DFT results

[r2SCAN meta-GGA] Pd3RhAs8 (0001) surface (R-3, #148), 3.5 Å film: surface energy per unit area = 0.79 J m⁻²
[HSE06 hybrid DFT] InAl3B2As6 (P1), Pb substituting for Al (site 2 of 3), 1 in 6: calculated E_LUMO − E_HOMO = 0.000 eV
[HSE06 hybrid DFT] VBiZn2O6 (P-1, #2), phosphorus-on-oxygen substitution (site 1 of 6), 1 in 24: substitution energy = 5.75 eV
[PBEsol+D3] Bi2Ba5O2 (010) surface (C2/m, #12), 11.1 Å film: electron affinity χ = 1.09 eV